- methylated amorphous SiO2 with 2.8 × 10¹⁴ Si-CH3/cm² and 1.4 × 10¹⁴ OH/cm² (SiOCH model), H2 adsorbed on a full inhibitor layer of acetic acid (bound by AcOH + OH* → C2H3O2* + H2O; 0.7 per nm²), surface cell area 1.45 nm²: optB88-vdW//r2SCAN+rVV10 (remark: r2SCAN+rVV10 missed its lab check on layers' densities and losses; one patch of a glass that a learned potential made; the slab may have a lower form) energy of molecular adsorption, with negative values meaning bound -0.11 eV